Calculated properties

RPBE on r2SCAN geometries gives Y on Al's site at the top of the slip by 1/6[11-2] on (111) in Al (Fm-3m) (remark: not checked against measurements) a segregation energy at the site closest to the fault plane (negative = bound) of -0.313 eV.
PBEsol on r2SCAN geometries predicts that S on P's site at the antiphase boundary on (110) in InP (F-43m) (after sliding sideways from the ideal structure, charge +1) (remark: not checked against measurements) has a segregation energy at the site closest to the fault plane (negative = bound) of 0.561 eV and an E_seg at the most stable site near the fault, negative for binding of -0.056 eV.
rev-vdW-DF2 predicts that substitutional I on one Si site 1.5 Å below the Si-terminated IrSi(011) surface (axes b < a < c) (remark: this method missed its lab check on pure metals; a whole plane shifted sideways, so it may depend on the slab's size; metastable, as the impurity lies over 1 eV lower away from the site; reference state: a whole plane shifted sideways, so it may depend on the slab's size) has an energy of segregation from the corresponding site 4.5 Å deep to this site (negative if favorable) of 0.09 eV.
r2SCAN (VASP) gives Bi on Si's site at the single Shockley stacking fault (3,1) on (0001) in SiC (P63mc) (4H polytype, Zhdanov numbers counted towards the Si face, charge +1) (remark: not checked against measurements; uncertain by about 0.005 eV from the potential step across the fault) a segregation energy (on the site nearest the fault plane, negative if bound, from the bulk's hexagonal site, from the side of the polar fault on which the guest's energy is lower) of 0.082 eV and a segregation energy (on the lowest site near the fault, negative if bound, from the bulk's hexagonal site, from the side of the polar fault on which the guest's energy is lower) of 0.072 eV.
r2SCAN (VASP) gives B on Ga's site at the intrinsic stacking fault on (111) in GaAs (F-43m) (charge 0) (remark: not checked against measurements) a segregation energy at the site closest to the fault plane (negative = bound) of 0.041 eV and an E_seg at the most stable site near the fault, negative for binding of -0.007 eV.
DFT-r2SCAN gives B on an interstitial site at the deformation-type I2 stacking fault on (0001) in Hf (P6_3/mmc) (remark: not checked against measurements) a minimum segregation energy over the fault sites (E_seg < 0 when bound) of -0.532 eV.
DFT-r2SCAN predicts that Zn_Al at the (0001) I1 stacking fault in AlN (P6_3mc) (charge -1) (remark: not checked against measurements) has a dopant segregation energy at the site closest to the fault plane, taken from the side of the polar fault with the lower dopant energy, negative values meaning segregation is favored of 0.173 eV and a minimum segregation energy over sites near the planar fault, for the side of the polar fault on which the defect has the lower energy, negative if bound to the fault of -0.025 eV.
RPBE on rescaled rev-vdW-DF2 geometries gives a single I-for-Si substitution 0.6 Å beneath the terminating Ni layer of δ-Ni2Si(100) (axes b < a < c, I relaxes off the site) (remark: the same calculation in rev-vdW-DF2 missed its lab check on pure metals; reference state: a host atom moved far off its site) an energy of segregation from the corresponding site 3.5 Å deep to this site (negative if favorable) of -3.82 eV.
RPBE on r2SCAN geometries gives Ca on Mo's site at the top of the slip by 1/2[1-11] on (110) in Mo (Im-3m) (remark: not checked against measurements) a segregation energy at the site closest to the fault plane (negative = bound) of -0.668 eV.
PBEsol on r2SCAN geometries predicts that Zr replacing Ru at the coherent twin interface with (10-12) twin plane in Ru (P6_3/mmc) (remark: not checked against measurements) has a segregation energy E_seg at the fault-plane site with the smaller atomic volume, negative if segregation is favourable of 0.263 eV and an E_seg at the most stable site near the fault, negative for binding of -1.063 eV.
rev-vdW-DF2 predicts that O in place of one Ti atom 2.2 Å below the TiN(100) surface (O relaxes off the site) (remark: this method missed its lab check on pure metals; run without spin, though it may be magnetic; reference state: run without spin, though it may be magnetic) has an energy of segregation from the corresponding site 4.2 Å deep to this site (negative if favorable) of -1.40 eV.
PBEsol on r2SCAN geometries predicts that Y substituting for Ga at a prismatic stacking fault (PSF) on (11-20) in GaN (P6_3mc) (with a shift of 1/2[1-101], charge 0) (remark: not checked against measurements) has a segregation energy at the site closest to the fault plane (negative = bound) of -0.309 eV.
PBEsol on r2SCAN geometries predicts that Fe_Cd at the ISF on the (111) plane in CdTe (F-43m) (charge +1) (remark: not checked against measurements) has a dopant segregation energy at the site closest to the fault plane, taken from the side of the polar fault with the lower dopant energy, negative values meaning segregation is favored of 0.004 eV and a minimum segregation energy over sites near the planar fault, for the side of the polar fault on which the defect has the lower energy, negative if bound to the fault of 0.005 eV.
r2SCAN (VASP) predicts that In_C at the ISF on the (111) plane in C (Fd-3m) (charge -1) (remark: not checked against measurements) has a segregation energy at the site closest to the fault plane (negative = bound) of -1.021 eV.
PBEsol on r2SCAN geometries predicts that Zr_Al at the (111) APB in Al3Sc (Pm-3m) (with a shift of 1/2[1-10]) (remark: not checked against measurements) has a segregation energy at the site closest to the fault plane (negative = bound) of -0.338 eV and an E_seg at the most stable site near the fault, negative for binding of -1.606 eV.
DFT-r2SCAN predicts that Hf on Ta's site at the stacking fault on (0001) in TaSi2 (P6222) (with a shift of 1/6[2-1-10]) (remark: not checked against measurements) has a segregation energy at the site closest to the fault plane (negative = bound) of 0.019 eV and a change in fault energy per 1% of sites, estimated for a dilute random solid solution of 2.6 mJ/m².
HSE06 on r2SCAN geometries (VASP) gives Sn on P's site at the antiphase boundary on (110) in GaP (F-43m) (after sliding sideways from the ideal structure, charge -1) (remark: not checked against measurements; the reference site may not be converged) a segregation energy at the site closest to the fault plane (negative = bound) of -0.595 eV.
PBEsol on r2SCAN geometries predicts that Sn on Au's site at the top of the slip by 1/6[11-2] on (111) in Au (Fm-3m) (remark: not checked against measurements) has a segregation energy at the site closest to the fault plane (negative = bound) of -0.112 eV.
rev-vdW-DF2 gives one bromine atom incorporated on the niobium sublattice of NbSi2 at 3.3 Å below the silicon-terminated (10-12) face (Br relaxes off the site) (remark: this method missed its lab check on pure metals; a host atom moved far off its site; metastable, as a structure with a displaced host atom lies over 1 eV lower; reference state: a host atom moved far off its site) an energy of segregation from the corresponding site 4.1 Å deep to this site (negative if favorable) of -0.40 eV.
RPBE on r2SCAN geometries gives Au on W's site at the top of the slip by 1/2[1-11] on (110) in W (Im-3m) (remark: not checked against measurements; the reference site may not be converged) a segregation energy at the site closest to the fault plane (negative = bound) of -1.192 eV.
r2SCAN+rVV10 on rescaled rev-vdW-DF2 geometries gives Co/Si-terminated CoSi(100) with one Si atom in the outermost plane replaced by Sn (remark: the same calculation in rev-vdW-DF2 missed its lab check on pure metals; the slab may have a lower magnetic state) an energy of segregation from the corresponding site 4.4 Å deep to this site (negative if favorable) of -2.31 eV.
PBEsol on r2SCAN geometries gives Y on Cu's site at the extrinsic stacking fault on (111) in Cu (Fm-3m) (remark: not checked against measurements) a segregation energy at the site closest to the fault plane (negative = bound) of -0.075 eV.
BEEF-vdW on rescaled rev-vdW-DF2 geometries gives Ge in place of one Zr atom 1.1 Å below the Si-terminated ZrSi2(021) surface (axes c < a < b, Ge relaxes off the site) (remark: the same calculation in rev-vdW-DF2 missed its lab check on pure metals; metastable, as a structure with a displaced host atom lies lower; reference state: metastable, as a structure with a displaced host atom lies lower) an energy of segregation from the corresponding site 4.6 Å deep to this site (negative if favorable) of -1.23 eV.
RPBE on r2SCAN geometries predicts that Fe substituting for Mo at the (110) stacking fault in MoSi2 (I4/mmm) (with a shift of 1/4[1-11]) (remark: not checked against measurements) has a segregation energy at the site closest to the fault plane (negative = bound) of 0.151 eV and an E_seg at the most stable site near the fault, negative for binding of -0.014 eV.